Simulation summary

At the r2SCAN meta-GGA level, interstitial H next to interstitial N in monoclinic HfO2 (space group P21/c) (net spin 0 μB at charge 0 and 1 μB at charge -1) (remark: one charge is never the lowest (negative U); such energies were too low in their lab check) shows a vertical photoionization energy (electron release from charge -1) of 4.19 eV. According to optB88-vdW//r2SCAN+rVV10, MoCl5 adsorbed on a full inhibitor layer of aniline (bound by aniline → C6H6N* + ½ H2; 2.6 per nm²) on bare Mo(110) surface (1.54 nm² cell) (remark: not checked against measurements; the adsorbed precursor is ionized, so this holds only at about one per cell) has a molecular adsorption energy (negative if bound) of -2.09 eV. According to PBE0-D3(BJ)//ωB97X-D3(BJ), the gas-phase ion-pair formation e⁻ + ZrCl4(NCMe) → ZrCl4⁻ + MeCN⁺ + e⁻ (NCMe: acetonitrile) (remark: not checked against measurements) has a thermochemical threshold energy at 0 K of 10.91 eV. According to r2SCAN meta-GGA, an Sn atom dissolved interstitially in amorphous Cu50Ta50 (relaxed from the largest voids, mean over sites) (remark: not checked against measurements; a learned potential made the glass) has a solution energy (against bulk Sn) of 0.53 eV. At the PBEsol ΔSCF on r2SCAN geometries level, the F-vacancy pair (F_O–V_O) in α-quartz SiO2 (charge +1, atom: Si with 2 O at 1.59 to 1.60 Å, 1 F at 1.83 Å and 1 Si at 2.43 Å, 1.1 Å from the defect) (remark: such values missed their lab check; the frozen core may make Si's shifts 10 to 20% too large) shows a core-level Si 2p binding-energy shift (relative to the perfect crystal) of 1.44 eV. According to ωB97M-V without VV10//ωB97X-D3(BJ), gaseous Ti(NH2)2(NMe2) (name: diamido(dimethylamido)titanium) has a dipole moment of 0.28 D. According to HSE06 hybrid DFT, ZrO2, tetragonal, S.G. P42/nmc, 6.25% of cation sites occupied by Si (stress-free, one quasi-random Zr30Si2O64 cell) (remark: the same calculation in r2SCAN+rVV10 missed its lab check; the tetragonal cell is distorted, and is tetragonal only on average) has a mean static permittivity (at fixed strain) of 49.6, a lowest principal static permittivity (at fixed strain) of 20.2, a middle principal static permittivity (at fixed strain) of 47.1 and a highest principal static permittivity (at fixed strain) of 81.4. At the HSE06 ΔSCF on r2SCAN+rVV10 geometries level, a surface O atom (bonded to Zn and Ga, and to Si of the adsorbate; 0.5 Å below the adsorbate-free surface's top heavy atom) beside reacted SiH2Cl2 (split into ClH2Si (on O) and Cl (on Ga)) on amorphous InGaZnO4 with 6.9 OH groups/nm² (coverage 0.86 per nm²) (remark: its lab check passed, but had no case like this; one small patch, and a learned potential made the glass; the surface is metastable, as it has a lower form; other products may be lower) shows a core-level O 1s binding energy (from the vacuum level of the adsorbate-free surface, calibrated to one measured line) of 536.31 eV and a core-level O 1s binding-energy shift (relative to the substrate's own line) of 1.77 eV. According to optB88-vdW//rev-vdW-DF2, the surface reaction Ir(PF3)3_ads → Ir(PF3)2_ads + PF3_ads over Ir(111) (remark: the same calculation in rev-vdW-DF2 missed its lab check; no saddle, as the path falls straight to the products) has an energy of the proposed path's top above the adsorbed reactant of 0.11 eV. At the RPBE//r2SCAN+rVV10 level, the reaction SrH* + F* + H2(g) → SrH2* + HF(g) at a top Sr atom (originally bonded to 7 F) on SrF2 (111) (1.29 nm² cell) (remark: not checked against measurements) shows a reaction energy of the ligand's uptake of 2.31 eV. At the HSE06 hybrid DFT level, wurtzite GaN doped with 41.7% Y on the cation sites (stress-free, one quasi-random Ga28Y20N48 cell, single domain) (remark: not checked against measurements) shows an elastic constant C11 of 220 GPa, an elastic constant C12 of 119 GPa, an elastic constant C13 of 115 GPa, an elastic constant C33 of 184 GPa and an elastic constant C44 of 62 GPa. According to r2SCAN meta-GGA, an extra Cl atom in amorphous Ti37Al27C36 (mean over cells, most stable site half filled in equilibrium with ideal Cl2 gas) (remark: not checked against measurements; a site's energy may be too low, if the glass itself settled; a most stable site has a host atom moved to another place, and a lower one may have been missed; a learned potential made the glass) has a log10 of the gas pressure in bar (25 °C) of -13.7, a log10 of the gas pressure in bar (100 °C) of -9.2 and a log10 of the gas pressure in bar (400 °C) of -1.2.